Calculated properties

wolframite-type indium vanadate, +2.4% biaxial strain in the (001) plane by PET-OMAD-S (machine-learned potential) => energy relative to the unstrained cell 9.778 meV/atom, mean in-plane stress, positive in tension 5.717 GPa
Ti6CoCu (I4/mmm) by SevenNet-l3i5 (machine-learned potential) (remark: without LO-TO splitting) => highest zone-center phonon frequency 202 cm⁻¹